Computed values

r2SCAN predicts that K3Y(BO3)2 (space group Pnnm, #58) has an electron effective mass along the a axis of 0.43 m_0, an electron m* (∥ b) of 0.68 m_0 and an electron effective mass along c of 0.69 m_0.

r2SCAN gives YbF3 (space group Pnma, #62) an electron effective mass along the a axis of 38 m_0.